TaW₃S₆Se₂ in Pmm2, Cl replacing Se, 1 of 4 replaced by OFR2 → near-Fermi-level density of states (DOS, window half-width ≈ 0.4 eV) 0.168 states/eV per atom